gallium antimonide (GaSb) (F-43m), shear displacement of 1/2[1-10] across the (111) slip plane, in the shuffle set, under 3% tensile strain along the plane's normal, counting the work against that constant stress
functional: DFT (r2SCAN)
remark: not checked against measurements
unstable SFE with out-of-plane relaxation only: 1009 mJ/m²
position of the unstable stacking fault as a fraction of the slip vector (normal relaxation only): 0.5
τ_max (relaxed only along the normal): 8.08 GPa

H2O2(ads) → OOH(ads) + H(ads) on the Rh(111) surface
functional: optB88-vdW//rev-vdW-DF2
remark: not checked against measurements; a bond is so stretched that an adsorbate may be little more than its pieces
energy of reaction with all species adsorbed separately: -0.24 eV

dissociation of isolated WBr⁻ to the W⁻ + Br limit
functional: ωB97M-V//ωB97X-D3(BJ)
remark: not checked against measurements; includes a large, rough spin-orbit shift; a ground state's spin is unsure
ΔE of dissociation at 0 K: 4.27 eV

self-trapped holes (a peroxide at charge +2) in amorphous InGaZnO4 (cooled at 3 K/ps), on atoms within a few Å of an O site at the top of the valence band, originally bonded to Ga at 1.82 Å, Zn at 1.89 Å, Zn at 1.90 Å
functional: DD-PBE0
remark: a learned potential made the glass; not checked against measurements, and a related check on crystals missed; a single hole may be bound too weakly; one site in one model; includes a lasting rearrangement of the glass
correlation energy U: -0.48 eV

Al at the Σ3 (112)[1-10] symmetric tilt grain boundary in fcc Ir, one solute atom per 0.72 nm²
functional: DFT (r2SCAN)
remark: this method missed its lab check
E_seg,min (from a bulk Ir substitutional site, negative if bound): -0.08 eV

clean ruthenium (0001) versus OH-terminated amorphous Al2O3 (7.2 OH/nm²), initial uptake of (2,4-dimethylpentadienyl)(ethylcyclopentadienyl)ruthenium with no inhibitor, precursor at 10 Pa
functional: transition-state theory on optB88-vdW//r2SCAN+rVV10 (no better than guessing on published processes)
remark: r2SCAN+rVV10 missed its lab check on sticking probabilities; first steps on ideal surfaces, not a film's selectivity; one patch of a glass that a learned potential made; the slab has a lower form; this approach missed its lab check on selectivity; uptake on Ru(0001) may be too high
log10 of the Ru(0001)/Al2O3 uptake rate ratio at 250 °C: 5.4
log10 of the Ru(0001)/Al2O3 uptake rate ratio at 350 °C: 5.6

LaIr2Si2 (P4/nmm), r2SCAN structure
functional: DFT (PBEsol)
ballistic conductance per unit area across the (001) plane: 0.240 ×10¹⁵ S/m²
ballistic conductance per unit area across the (100) plane: 0.586 ×10¹⁵ S/m²
ballistic conductance per unit area across the (110) plane: 0.589 ×10¹⁵ S/m²
ballistic conductance per unit area across the (101) plane: 0.562 ×10¹⁵ S/m²
ballistic conductance per unit area across the (111) plane: 0.573 ×10¹⁵ S/m²

third transition state in the aqueous oxidation of the Ge-Si bond of GeH(SiH3)F-SiH3 (a cluster model of SiGe) by H2O2, 3 further explicit waters, etchant at 1 mol/L, multistep oxidation; at this point: Ge-O forms, O-O breaks and 2 H transfers
functional: ωB97M-V/SMD//B3LYP-D4
WBI of the Ge–Si bond to the leaving group: 0.21
IAO charge on the central Ge atom: 0.17 e
charge of the departing Si atom in the intrinsic atomic orbital basis: 0.92 e
Ge-O Wiberg bond order (forming bond): 0.07

amorphous In-Ga-Zn-O (In:Ga:Zn = 2:2:1), H atom (neighbours In at 1.92 Å (which has 6 O), In at 1.98 Å (5 O); nearest O at 2.46 and 2.51 Å) at interstitial H (charge -1; as H on metal; nearest metals In at 1.9 Å, In at 2.0 Å, Ga at 2.8 Å, Ga at 3.0 Å and In at 3.3 Å)
functional: HSE06 on r2SCAN geometries
remark: such values missed their lab check, which had only other elements; a learned potential made the glass; usually not the lowest form at this charge
²H quadrupole coupling constant C_Q: -0.033 MHz
EFG asymmetry parameter η: 0.83

bare W(110), reaction Hf(NMe2)4 → C8H23HfN4* + H* (by C-H scission; Hf(NMe2)4 = tetrakis(dimethylamido)hafnium) at a full inhibitor layer of (dimethylamino)trimethylsilane (bound by SiMe3(NMe2) → SiC5H14N* + ½ H2; 2.0 per nm²), less one molecule per cell,, 1.48 nm² cell
functional: rev-vdW-DF2//r2SCAN+rVV10
remark: not checked against measurements
reaction energy with the products still adsorbed, referenced to the separated reactants: -2.21 eV

isolated neutral Ir–Bi atom pair, lowest electronic state found, head-on collision, by centre-of-mass energy
functional: scalar-relativistic r2SCAN
remark: not checked against measurements; lacks spin-orbit coupling, which matters here
minimum approach distance at an energy of 1 eV: 1.970 Å
minimum approach distance at an energy of 3 eV: 1.902 Å
minimum approach distance at an energy of 10 eV: 1.762 Å
minimum approach distance at an energy of 30 eV: 1.571 Å
minimum approach distance at an energy of 100 eV: 1.309 Å

Ta(CH3C(CH2)CH3)Br4(ads) on Al3Ta(110) (Al termination)
functional: optB88-vdW//rev-vdW-DF2
remark: the same calculation in rev-vdW-DF2 missed its lab check
E_f (vs. Ta(s), HBr(g), CH4(g), H2(g)): -2.40 eV

H-terminated Si(111) (one H per surface Si atom), reaction Si-H* + SiCl4 → Si-SiCl3* + HCl (ligand exchange on a hydrogen-ended surface), 1.15 nm² cell
functional: transition-state theory on rev-vdW-DF2//r2SCAN+rVV10
remark: not checked against measurements
log10(r/s⁻¹) per free site from the gas at 1 Torr and 100 °C: -26.5
log10(r/s⁻¹) per free site from the gas at 1 Torr and 200 °C: -20.4
log10(r/s⁻¹) per free site from the gas at 1 Torr and 300 °C: -16.4
log10(r/s⁻¹) per free site from the gas at 1 Torr and 400 °C: -13.6
log10 of the first-order rate constant in s⁻¹ for barrier crossing from the adsorbed state at 100 °C: -19.0
log10 of the first-order rate constant in s⁻¹ for barrier crossing from the adsorbed state at 200 °C: -12.2

hydroxylated α-Al2O3(0001), with 15.3 bridging OH per nm², F atom (in F4HMoO; bonded to Mo; accepting an H bond from O; one of 3 alike) of the adsorbed product of the step O-MoF5* + H2O → O-MoF4(OH)* + HF (earlier: MoF6 binds at O-H and loses F as HF), coverage 0.73 per nm²
functional: r2SCAN ΔSCF on r2SCAN+rVV10 geometries
remark: not checked against measurements; the product may have lower forms; less sure, as electrons probably drifted into a level that the hole pulls down
ΔBE(F 1s) vs. F bonded to Mo in MoF6(g): -3.63 eV
F 1s BE shift due to final-state effects, referenced to F bound to Mo in MoF6 vapor: -0.98 eV

gas-phase dissociative ionization e⁻ + InHMe → InH⁺ + CH3 + 2 e⁻
functional: B2GP-PLYP-D3(BJ)//ωB97X-D3(BJ)
remark: not checked against measurements
0 K thermochemical threshold energy: 9.00 eV

Al(CH3)3 adsorbed on Ru(0001) precovered with 5.9 CH3 per nm², 1.02 nm² cell
functional: RPBE//rev-vdW-DF2
remark: the same calculation in rev-vdW-DF2 missed its lab check on clean surfaces; the layer rearranges into a higher form than its reference, and a lower one may exist; an adsorbed state may be short-lived
change in adsorbate binding energy from the clean surface (positive = weakened, negative = strengthened): 0.91 eV

initially adsorbate-free anatase TiO2(101) with 2.6 × 10¹⁴ O atoms/cm² replaced, 2 F for each O, 1.16 nm² cell
functional: r2SCAN+rVV10
remark: from a provisional projection
mean ICOHP of the intact Ti–O back bonds before modification, for surface Ti bonded to 1 F of the added atoms: -3.76 eV
mean ICOHP per intact Ti–O back bond in the modified surface, surface Ti carrying 1 added F: -4.34 eV

isolated neutral Kr–Ta atom pair, lowest electronic state found, classical scattering by the repulsive part of the potential, Ta striking Kr at rest, by laboratory energy
functional: scalar-relativistic r2SCAN
remark: not checked against measurements
nuclear contribution to the stopping cross section at 316 eV: 697 eV Å²
nuclear contribution to the stopping cross section at 948 eV: 1310 eV Å²
nuclear contribution to the stopping cross section at 3159 eV: 2430 eV Å²
nuclear contribution to the stopping cross section at 9478 eV: 4060 eV Å²

(0001) face of beta-Si3N4 carrying 6.0 NH2 sites and 6.0 NH sites per nm², band of the antisymmetric Si-N stretch of NH bonded to two Si (one mode per cell) at the reacting site after the step N-H* + SiMe3(NMe2) → N-SiMe2(NMe2)* + CH4, 1.5 nm² cell
functional: rev-vdW-DF2
remark: the product may have lower forms
d_avg of the bonds involved in the stretching mode: 1.731 Å

gas-phase reaction WCl5 + Si(OH)(NH2)3 → W(OSi(NH2)3)Cl4 + HCl, second reactant: a molecular model of a silanol on nitride; surface modeled: silicon nitride
functional: transition-state theory with Eckart tunneling on ωB97M-V//ωB97X-D3(BJ)
remark: not checked against measurements; overstated, as the saddle lies below the reactants; strong spin-orbit coupling is left out
log₁₀ reaction probability per collision (100 °C, high-pressure limit): -2.2
log₁₀ reaction probability per collision (200 °C, high-pressure limit): -3.0
log₁₀ reaction probability per collision (300 °C, high-pressure limit): -3.5
log₁₀ reaction probability per collision (400 °C, high-pressure limit): -3.8

ZrCd (P4/nmm)
functional: RPBE + Boltzmann transport with electron-phonon scattering
remark: the same calculation in r2SCAN missed its lab check
phonon-limited electrical resistivity along a at 295 K: 26.4 μΩ-cm
phonon-limited electrical resistivity along c at 295 K: 34.0 μΩ-cm
resistivity due to phonon scattering at T = 295 K (1/σ_avg, with σ averaged over directions): 28.5 μΩ-cm
electron mean free path at 295 K, ρλ/ρ_ph: 4.67 nm

amorphous Y2Si2O7, reaction Si-O + H2O → Si-OH + H-O of one molecule with one Si-O bond, mean over 2 typical bonds
functional: r2SCAN+rVV10
remark: barely checked against measurements; a learned potential made the glass; probably about 0.2 eV too low, to judge by coupled cluster on molecules; the search is unsure in glasses with a metal; many such bonds gave no path; the molecule may have easier ways to react; includes the molecule's move from another atom, where it may react more easily; at some sites a higher saddle may lie on the way
energy barrier relative to the most stable pre-reaction complex at the bond: 1.07 eV

gaseous Sn(OH)⁻, triplet, anion of: hydroxotin
functional: B2GP-PLYP-D3(BJ)//ωB97X-D3(BJ)
remark: the singlet is spin-contaminated, so the true gap is probably about twice this
singlet energy relative to the triplet (without ZPE): 0.20 eV

clean 2×1-reconstructed Si(001) surface with one Ga atom at the nearest like surface site to which the reaction site is not bonded, reaction SiH4(g) → SiH3* + H* (dissociative adsorption) at the two atoms of one dimer (bare Si and bare Si), 2.36 nm² cell
functional: transition-state theory on rev-vdW-DF2//r2SCAN+rVV10
remark: r2SCAN+rVV10 missed its lab check on barriers
log₁₀ of the first-order rate constant for reaction from the adsorbed state, in s⁻¹, at 800 °C: 10.3
log₁₀ of the first-order rate constant for reaction from the adsorbed state, in s⁻¹, at 1000 °C: 10.6